Computed values

Calculations on the reaction Si-O + HCl → Si-Cl + H-O of one molecule with one Si-O bond in amorphous SiO2 of low density (at one 1.62 Å bond picked for a low transition state, with the attacked Si bonded to 4 O, and the leaving O to 2 Si at an angle of 129° to the bond) with rev-vdW-DF2 on r2SCAN+rVV10 geometries (remark: barely checked against measurements; the glass is a bond-switching model; probably about 0.2 eV too low, to judge by coupled cluster on molecules; the attacked bond doesn't fully break) yield an E(TS) − E(free molecule) − E(empty glass) of 0.57 eV and a transition-state energy above the molecule's lowest state beside the bond of 0.90 eV.
With r2SCAN+rVV10 with HSE06 band edges, we obtain for Au on Mo's site in α-MoO3 in Pnma (remark: such peaks were too low in GaN) a luminescence band maximum for radiative capture of an electron by the defect with charge +1 of 1.44 eV.
Calculations on a Si atom (in C4H13N2Si; bonded to H and 2 N, and to N of the surface) of the adsorbed product of the step N-H* + SiH(NMe2)3 → N-SiH(NMe2)2* + HNMe2 on AlN(10-10), with one NH2 on each top Al and one H on each top N (coverage 1.08 per nm²) with PBEsol ΔSCF on r2SCAN+rVV10 geometries (remark: not checked against measurements; the product may have lower forms) yield a Si 2p3/2 core-level shift with respect to Si with H and 3 N neighbors in free SiH(NMe2)3 of -1.18 eV.
Calculations on wurtzite CdS, space group P6₃mc (No. 186), doped with Br at 2.78% of the S sites (5.5×10^20 cm^-3) (periodically arranged neutral impurities, cell dimensions from r2SCAN+rVV10 for the undoped crystal, no spin-orbit interaction) with TASK on r2SCAN geometries (remark: the same calculation in HSE06 missed its lab check) yield a band-filling shift of the absorption edge for as many electrons in the rigid bands of the dopant-free host of 0.967 eV, an optical effective mass of the undoped host in the rigid-band approximation at the same electron concentration of 0.396 m_0 and an unscreened Drude plasma frequency of the pure host with equivalent rigid-band electron doping of 1.39 eV.
With HSE06 at r2SCAN's lattice, we obtain for Be on Ga's site next to interstitial H in CuAu-I ordered InGaAs2 in P-4m2 (In and Ga in alternate (001) planes (the real alloy is mostly random), charge 0, Cs symmetry) (remark: the cell may be too small) a length of the H–As bond at the defect center in a supercell of 64 lattice sites with single-k-point sampling of 1.529 Å and a length of the Be–H bond at the defect center in a supercell of 64 lattice sites with single-k-point sampling of 1.913 Å.
With r²SCAN, we obtain for RuAl(110)/SiO2(0001) coincidence interface (α-quartz, O-terminated), Si on Ru site (most stable site, solute coverage 1 atom per 1.26 nm², 10:6 coincidence cell, 0° rotation, SiO2 strained 1.1% and -1%) (remark: an idealized interface, with no sites tried inside the SiO2; the partner has distorted; may not be fully relaxed; the host has moments that may be an artifact; the interface was relaxed in a higher electronic state) a shortest Si-Ru distance from the solute of 2.37 Å, a shortest Si-Al distance from the solute of 2.93 Å, a Bader charge of the silicon solute of 0.75 e and a Voronoi volume VV of solute Si of 13.7 Å³.
With r2SCAN ΔSCF on HSE06 geometries, we obtain for a Si atom (bonded to 4 O at 1.58 to 1.73 Å; 2.6 Å from the defect's centre; 0.7 Å into the amorphous SiO2 from the interface) at an O vacancy (charge +2; 1.9 Å into the amorphous SiO2 from the interface) in a stack of m-HfO2(001) on a-SiO2 (remark: atoms' shifts narrowly missed their lab check; one small model of the interface; includes a wider rearrangement of the stack; the frozen core made Si's shifts 12% too large in test molecules; not converged with the cell's size) a core-level shift (CLS) of Si 2p from its mean binding energy inside the pristine (defect-free) amorphous SiO2 of -0.18 eV.
Calculations on polar orthorhombic (Pca21) HfO2 with Y on 12.5% of the cation sites and Mo on 6.25% of the cation sites (stress-free, one quasi-random Hf26Y4Mo2O64 cell, uniform polarization reversal with oxygen crossing the cation planes, through Pbcm) with r2SCAN+rVV10 (remark: not checked against measurements) yield a ΔEsw (switching barrier) of 179.9 meV per formula unit, a total energy change on polarization reversal with the dopant configuration frozen of 2.9 meV per formula unit and a ferroelectric polarization Ps along c, half of the total reversal 2P_s of 71.4 μC/cm².
With r²SCAN, we obtain for the C_O-La_Zr associate in ordered Hf0.5Zr0.5O2 in Pc (polar orthorhombic phase, Hf and Zr in alternate (001) planes, charge -1, at a 4-fold site of O, C1 symmetry, atom: the defect's C, with 1 O, 2 Hf, 1 Zr and 1 La as neighbours) a highest local vibrational mode (LVM) frequency with only this atom allowed to move of 828 cm^-1, an Einstein wavenumber along the intermediate principal axis (all other atoms fixed) of 594 cm^-1 and an Einstein wavenumber along the softest principal axis (all other atoms fixed) of 514 cm^-1.
Calculations on substitutional Nb on the Pt site in freestanding 1T-PtS2 monolayer with HSE06 (remark: such sites, shapes and spins missed their lab check) yield a spin magnetic moment per supercell, charge state +1 of 0.0 μ_B, a distance from Nb to the nearest S atom, charge state q = +1 of 2.37 Å, a Bader charge on Nb (q = +1) of 2.06 e, a spin magnetic moment per supercell, charge state 0 of 1 μ_B, a distance from Nb to the nearest S atom, charge state q = 0 of 2.37 Å and a Bader charge on Nb (q = 0) of 1.90 e.
With PBEsol on r2SCAN+rVV10 geometries, we obtain for a wurtzite Al0.67Sc0.33N(0001) capacitor with short-circuited Al(111) electrodes (8 cation planes thick, ordered alloy with zigzag chains of the rarer cation, fcc Al strained to fit the film, abrupt single-domain model, polarized from bottom to top, with one N moved from the film's outermost layer into the electrode at the top interface, one per 55 Å², neutral cell) (remark: not checked against measurements; an electrode reconstructed) an energy to transfer that N atom into the electrode of 2.38 eV.
Calculations on an O atom (neighbours Ga at 1.80 Å (which has 3 O), Ga at 1.85 Å (4 O), In at 2.25 Å (5 O); 5.47 Å from the defect) at an O vacancy holding one H (charge 0; as H on metal; the missing O was bonded to 2 In and 2 Ga; nearest metals Ga at 1.7 Å, Ga at 2.3 Å, In at 2.4 Å, In at 2.6 Å and Ga at 3.6 Å) in a-In-Ga-O (cation ratio In:Ga = 1:2) with LAK on r2SCAN geometries (remark: not checked against measurements; a learned potential made the glass; it may ionize in a larger cell; this form is never the stable one in HSE06) yield a contact hyperfine parameter for O-17 of -137 MHz, a ¹⁷O HFC tensor principal value of least magnitude of -121 MHz, an intermediate-magnitude principal value of the ¹⁷O hyperfine tensor of -121 MHz and a principal value of A(¹⁷O) with the largest magnitude of -169 MHz.
With r2SCAN-D4//ωB97X-D3(BJ), we obtain for the reactant complex of the gas-phase ligand exchange WO2Cl2 + Al(N(CH3)2)3 → WO2(N(CH3)2)Cl + Al(N(CH3)2)2Cl (S = 0) (remark: not checked against measurements) a ΔH_298 with respect to the isolated reactants of -162.9 kJ/mol.
Calculations on a (001)-oriented tetragonal PbZr0.5Ti0.5O3 film (P4mm) sandwiched between shorted oxygen-terminated IrO2(101) electrodes (11 cation planes thick, ending in (Zr,Ti)O2, ordered alloy, rutile IrO2 strained to fit the film, abrupt single-domain model, at the interface that the polarization points away from) with r2SCAN+rVV10 (remark: not checked against measurements; the electrode is strained by up to 5.9%; an electrode reconstructed; the film reconstructed here) yield a density of atomic contacts across the interface between film-side Zr and electrode-side Ir of 6.3 per nm², a smallest interatomic separation between film-side Zr and electrode-side Ir of 3.11 Å and a mean separation of film Zr and electrode Ir atoms in contact across the interface of 3.38 Å.
With r2SCAN ΔSCF on r2SCAN+rVV10 geometries, we obtain for a C atom (in CH3; bonded to 3 H, and to 3 Mo of the surface) of the adsorbed product of the step InMe3 → InMe2* + Me* on Mo(110), with half a layer of O in threefold hollows (2×1) (coverage 0.89 per nm²) (remark: not checked against measurements; the product may have lower forms) a C 1s CLS (ref.: C bonded to 3 H and In in InMe3 gas, WF of adsorbate-free surface added) of -0.46 eV, an initial-state part of the C 1s shift (relative to C bonded to 3 H and In in gaseous InMe3, after adding the adsorbate-free surface's work function) of 2.12 eV and a final-state (screening) part of the C 1s shift (relative to C bonded to 3 H and In in gaseous InMe3, after adding the adsorbate-free surface's work function) of -2.58 eV.
Calculations on an O vacancy with added NH near the interface of amorphous Al2O3 on amorphous SiO2 (1.2 Å into the amorphous Al2O3 from interface 1) with TASK (remark: one site in one model; the glass itself may hold the carrier; the passivant doesn't stay bonded at the defect; the same calculation in HSE06 missed its lab check) yield an ε(+2/0) − E_VBM, a-Al2O3 of 0.38 eV.
With r2SCAN-D4/SMD//B3LYP-D4 with no outer waters, we obtain for the aqueous equilibrium [Mn(H2O)6]²⁺ + C10H12N2O8⁴⁻ ⇌ [Mn(C10H12N2O8)(H2O)]²⁻ + 5 H2O (ligand, in any protonation state: ethylenediaminetetraacetate) (remark: the same calculation in ωB97M-V/SMD missed its lab check; the method's mean absolute error on like measurements is 10.1 log units) a log10 K_assoc at T = 25 °C of 40.4.
With G0W0@ωB97X-D3(BJ)//ωB97X-D3(BJ), we obtain for gaseous AlMeI2 (name: diiodo(methyl)aluminium) (remark: not checked against measurements) an electron binding energy of occupied level 8, numbered downward from the highest with degenerate levels taken together of 14.5 eV, an electron binding energy of occupied level 9, numbered downward from the highest with degenerate levels taken together of 21.0 eV, an electron binding energy of occupied level 10, numbered downward from the highest with degenerate levels taken together of 21.8 eV and an electron binding energy of occupied level 11, numbered downward from the highest with degenerate levels taken together of 22.0 eV.
Calculations on a free-standing 0.95 nm diameter [110] nanowire of Al2Sc in Fd-3m (21 atoms per repeat, as Al14Sc7, 300 K, current along the wire) with r²SCAN (remark: not checked against measurements; magnetic here, unlike the bulk, perhaps spuriously; another spin state competes) yield a ballistic Landauer conductance at μ − EF = -0.2 eV of 2.95 G₀, a ballistic Landauer conductance at μ − EF = -0.1 eV of 2.86 G₀, a ballistic Landauer conductance at μ − EF = +0.1 eV of 2.33 G₀ and a ballistic Landauer conductance at μ − EF = +0.2 eV of 2.98 G₀.
With r2SCAN+rVV10//rev-vdW-DF2, we obtain for the reaction Ir(EtCp)(chd)* → Ir(cyclo[CH2CHCHCHCHCH])(EtCp)* + H* on Ir(111) precovered with 5.6 CO per nm² (1.61 nm² cell, chd: 1,3-cyclohexadiene) (remark: the same calculation in rev-vdW-DF2 missed its lab check on clean surfaces' barriers) a forward activation barrier from the adsorbed reactant of 0.64 eV and a change in transition-state energy from the clean surface, with both energies relative to the gas of 0.14 eV.
With r2SCAN on HSE06 geometries, we obtain for the O_N-V_B associate in cubic boron nitride (charge 0, spin 1, about C3v symmetry, nucleus: N with 3 B at 1.51 to 1.52 Å, with the most spin, mean of 3 alike) (remark: in a test radical the isotropic part was over 25% off the all-electron value) a ¹⁴N isotropic hyperfine coupling constant of 30.3 MHz and an axial part b of the ¹⁴N hyperfine interaction (A∥ = a_iso + 2b) of 14.1 MHz.
With RPBE on r2SCAN geometries, we obtain for dissolved Os in Au in Fm-3m (remark: the same calculation in r2SCAN missed its lab check on differences between solutes; a moment differs between the k-meshes; this route is in doubt) an equilibrium activation energy for diffusion by the vacancy mechanism, relative to its most stable site of 1.69 eV.
Calculations on interstitial oxygen near the interfaces of a Hf0.5Zr0.5O2/SiO2 bilayer dielectric on Si(001) (6.5 Å into the Si from interface 1, the upper (001) face of Si against SiO2, bonded to 2 Si at charge 0) with HSE06 (remark: one site in one model) yield a total spin magnetic moment (q = 0) of 0.00 μ_B, a shortest bond distance from the O atom, to a neighbouring Si, charge state 0 of 1.610 Å and an atomic charge of O in the intrinsic atomic orbital basis, charge state 0 of -0.92 e.
Calculations on Ga_Ge in argutite (germania) (charge 0, spin 1/2, about Cs symmetry, nucleus: Ge with 6 O at 1.83 to 1.97 Å, 1.97 Å from the atom with the most spin) with PBEsol on HSE06 geometries yield a nuclear quadrupole coupling constant CQ of ⁷³Ge of 17.1 MHz and a spin density integrated over the atom's Voronoi cell of -0.005 electrons.
With HSE06 on r2SCAN geometries, we obtain for a Zn atom (neighbours O at 1.91, 1.99 and 2.00 Å; H at 1.62 Å; nearest metal In at 3.01 Å; 1.62 Å from the defect) at an O vacancy with one H 3.9 Å away (charge -1; as H on metal; the missing O was bonded to 2 In and 1 Zn; the metals nearest to the vacant site are Ga at 1.1 Å, Zn at 1.8 Å, Zn at 2.0 Å, In at 3.3 Å and Zn at 3.4 Å) in a-InGaZnO (In:Ga:Zn = 3:1:1) (remark: such values missed their lab check; a learned potential made the glass; it may ionize in a larger cell; metals trap two of the electrons, and in HSE06 such forms are almost never as stable as charge +1) a nuclear quadrupole coupling constant C_Q of ⁶⁷Zn of 16.1 MHz and an asymmetry parameter of the nuclear quadrupole interaction of 0.50.
With transition-state theory on RPBE with r2SCAN+rVV10's prefactor, we obtain for a single Ag adatom at an A step (with a square microfacet) of Al(111) (remark: the same calculation in r2SCAN+rVV10 missed its lab check on barriers; only a scale, as the barrier is under 3 kT) a hopping rate per path for step descent at 100 °C of 1.2e+11 s⁻¹, a hopping rate per path for step descent at 250 °C of 2.6e+11 s⁻¹ and a hopping rate per path for step descent at 400 °C of 3.8e+11 s⁻¹.
With HSE06, we obtain for interstitial W in wurtzite GaN in P63mc (charge +2, spin 1, about Cs symmetry, nucleus: N with 4 Ga at 1.99 to 2.00 Å and 1 W at 2.54 Å, 2.54 Å from the atom with the most spin) a nitrogen-14 hyperfine interaction tensor eigenvalue closest to zero of 12.4 MHz, a ¹⁴N principal hyperfine coupling constant (middle by magnitude) of 13.4 MHz, a principal ¹⁴N hyperfine coupling constant of largest magnitude of 15.8 MHz and a core spin-polarisation contribution to the ¹⁴N Fermi contact term of -1.02 MHz.
Calculations on the gas-phase dissociative electron attachment e⁻ + MnCp(CO)(PH3) → MnCp(CO)⁻ + PH3 with PBE0-D3(BJ)//ωB97X-D3(BJ) (remark: not checked against measurements; a ground state's spin is unsure) yield a thermochemical threshold at 0 K of 0.00 eV.
Calculations on the gas-phase proton-transfer reaction Ta(CH3O)5 + HCl → Ta(CH3O)4Cl + CH3OH with transition-state theory with Eckart tunneling on ωB97M-V//ωB97X-D3(BJ) (remark: this method missed its lab check on rates; overstated, as the saddle lies below the reactants) yield a log10 of the high-pressure-limit rate constant (cm³ molecule⁻¹ s⁻¹) at 100 °C of -10.5, a log10 of the high-pressure-limit rate constant (cm³ molecule⁻¹ s⁻¹) at 200 °C of -11.1, a log10 of the high-pressure-limit rate constant (cm³ molecule⁻¹ s⁻¹) at 300 °C of -11.6 and a log10 of the high-pressure-limit rate constant (cm³ molecule⁻¹ s⁻¹) at 400 °C of -11.9.
With r²SCAN, we obtain for interstitial H near the interface of HfSiO4 on Si(001) (0.2 Å into the amorphous HfSiO4 from interface 2, the lower (001) face of Si against HfSiO4, bonded to 2 Si at charge +1, bonded to 1 Si at charge -1, Fermi level at the VBM of Si, against H2 molecules) (remark: one site in one model; not checked against measurements) an E_form(q = +1) of 0.37 eV, an E_form(q = 0) of 0.56 eV and an E_form(q = -1) of 1.04 eV.
With G0W0@ωB97X-D3(BJ)//ωB97X-D3(BJ), we obtain for gaseous PMe2(OiPr) (name: isopropoxydimethylphosphine) an electron binding energy of occupied level 13, numbered downward from the highest with degenerate levels taken together of 18.2 eV and an electron binding energy of occupied level 14, numbered downward from the highest with degenerate levels taken together of 19.7 eV.
With r2SCAN + a Boltzmann size-effect model, we obtain for Lu2Ni2In in Cmmm (orientation average, monocrystalline, completely diffuse surface scattering, lattice constant a < b) (remark: not checked against measurements; its bulk resistivity comes from a calculation that missed its lab check) a ρ_film (5 nm, 295 K) of 37.2 μΩ-cm, a ρ_film (10 nm, 295 K) of 28.0 μΩ-cm, a ρ_film (20 nm, 295 K) of 23.2 μΩ-cm and a ρ_film (50 nm, 295 K) of 20.5 μΩ-cm.